DFT results

rev-vdW-DF2 gives Sn2AsBr (space group Amm2) (+1.5% uniaxial strain along [100]) a lattice parameter along the a axis of 4.319 Å, a b-axis lattice constant of 4.311 Å, a length of lattice vector c of 12.00 Å, a volumetric mass density of 5.831 g/cm^3, a nearest-neighbor distance averaged over all atoms of 2.850 Å and a distance from arsenic to the closest atom in its first coordination shell of 2.637 Å.
rev-vdW-DF2 gives monoclinic PtSnTe₄ (space group P2/m) (biaxially strained by -3% in the (010) plane) a lattice parameter along the a axis of 5.349 Å, a b-axis lattice constant of 4.249 Å, a length of lattice vector c of 7.078 Å, a volumetric mass density of 8.507 g/cm^3, a nearest-neighbor distance averaged over all atoms of 2.765 Å and a distance from tin to the closest atom in its first coordination shell of 2.910 Å.